Task: estimate the DFT-HSE06 result for Pb₂CdF₆ in Immm, #71.
Answer: formation energy per atom -2.36 eV per atom

Q: What does DFT-r2SCAN give for Cs₂Sm₄O₇ in R32, #155?
A: The formation energy per atom is -2.90 eV per atom.

Task: estimate the DFT-r2SCAN result for La4Zr3O12 in R3.
Answer: formation energy per atom -3.67 eV per atom

Q: What does r2SCANh give for GaAlS₃ in Cc, #9?
A: The formation energy per atom is -1.06 eV per atom.

Q: What does DFT-r2SCAN give for Ag₂BaGeS₄ in I-42m, #121?
A: The formation energy per atom is -0.93 eV per atom.

Task: estimate the DFT-r2SCAN result for AcBC₂N₂ in P-1, #2.
Answer: formation energy per atom -0.41 eV per atom

Q: What does DFT-r2SCAN give for CrMnB₂ in Amm2, #38?
A: The formation energy per atom is -0.43 eV per atom.

Task: estimate the DFT-PBE result for RbGdF4 in P-6.
Answer: formation energy per atom -3.58 eV per atom

Q: What does DFT-HSE06 give for Au₂AsPO₆ in Cm, #8?
A: The formation energy per atom is -1.10 eV per atom.

Task: estimate the DFT-r2SCAN result for ZnBe5N4 in P63mc.
Answer: formation energy per atom -0.96 eV per atom

Q: What does DFT-r2SCAN give for ThNiAs₂ in P4/nmm, #129?
A: The formation energy per atom is -0.98 eV per atom.

Task: estimate the DFT-r2SCAN result for Cs₄AuTlSn₃ in Cc, #9.
Answer: formation energy per atom -0.39 eV per atom

Task: estimate the DFT-r2SCAN result for TlBaBr₃ in Pnma, #62.
Answer: formation energy per atom -1.90 eV per atom

Q: What does DFT-r2SCAN give for Suzuki phase Na₆MnCl₈?
A: The formation energy per atom is -2.01 eV per atom.

Task: estimate the HSE06+D3 result for ordered Hf₀.₅Ti₀.₅Se₂ in P2/m, #10.
Answer: formation energy per atom -1.38 eV per atom

Q: What does DFT-r2SCAN give for Sr₂Ag(BO₃)₂ in C2/m, #12?
A: The formation energy per atom is -2.50 eV per atom.

Q: What does r2SCAN+rVV10 give for NaCrBr₃ in P-1, #2?
A: The formation energy per atom is -1.27 eV per atom.

Q: What does DFT-r2SCAN give for Cs3NiO4 in I-42m?
A: The formation energy per atom is -1.11 eV per atom.

Q: What does DFT-r2SCAN give for ordered W₀.₅Mo₀.₅Ru in Pmm2, #25?
A: The formation energy per atom is 0.09 eV per atom.

Task: estimate the r2SCAN+rVV10 result for Be2As2O7 in Imm2.
Answer: formation energy per atom -1.72 eV per atom

Task: estimate the PBE+D3 result for NOCl2 in P21.
Answer: formation energy per atom -0.12 eV per atom

In experiments on CoBr2 (CdI2 type, P-3m1), the formation enthalpy is -51 kcal/mol (298 K).
Q: What does r2SCAN+U+rVV10 give for CoBr₂ in Pnnm, #58?
A: The formation energy per atom is -0.62 eV per atom.

Task: estimate the r2SCAN+U result for FeRe₂O₈ in C2/m, #12.
Answer: formation energy per atom -1.84 eV per atom

Task: estimate the DFT-PBE result for AgFe₂VO₆ in C2, #5.
Answer: formation energy per atom -1.48 eV per atom

Q: What does DFT-r2SCAN give for BaIrGe2As in I4mm?
A: The formation energy per atom is -0.66 eV per atom.

Q: What does DFT-r2SCAN give for NaLa₂Cu₃P₃ in P6₃/mmc, #194?
A: The formation energy per atom is -0.92 eV per atom.

Task: estimate the DFT-PBE result for LuAg₄ in I4/m, #87.
Answer: formation energy per atom -0.22 eV per atom

Q: What does DFT-r2SCAN give for RbPdAuCl₄ in P-1, #2?
A: The formation energy per atom is -1.03 eV per atom.

Task: estimate the DFT-r2SCAN result for CoFeO₂(OH)₂ in Pm, #6.
Answer: formation energy per atom -1.31 eV per atom

Q: What does DFT-HSE06 give for BaAgSeF in P4/nmm, #129?
A: The formation energy per atom is -2.21 eV per atom.

Task: estimate the DFT-r2SCAN result for Co₄S₅ in I-4, #82.
Answer: formation energy per atom -0.35 eV per atom

Q: What does DFT-r2SCAN give for CsCr₃OS₃ in Cmmm, #65?
A: The formation energy per atom is -1.28 eV per atom.